Calculations on a substrate-free HfO2 film with a thickness of 8 cation layers, cut parallel to the (101) plane of the polar Pca21 crystal (polar axis c, with 1 × (O replaced by 2 Cl) on each face per 36 Å² cell) with one-shot HSE06 on r2SCAN+rVV10 orbitals and geometries (remark: not checked against measurements; it may have no barrier to the lower form; only metastable; the k-mesh can miss a band edge) yield an ionization energy (IE) of the surface toward which the polarization points of 7.00 eV, an IP on the negative side of the polarization of 9.06 eV, a depth of the conduction band minimum below the vacuum level of the positive polar face of 3.03 eV, an electron affinity E_vac − EC on the side with negative bound polarization charge of 5.09 eV and a calculated bandgap (counting any surface states) of 3.97 eV.